{"formula": "diffusion of the pair of substitutional Al and a vacancy on Ta sites along the (11-22) twin boundary in WC-type TaN", "xc": "r2SCAN", "remark": "not checked against measurements; not relaxed in its magnetic state", "migration barrier in the easiest direction minus the bulk's [eV]": -0.76, "migration barrier in the easiest direction minus the bulk's, plus the segregation energy [eV]": -3.67}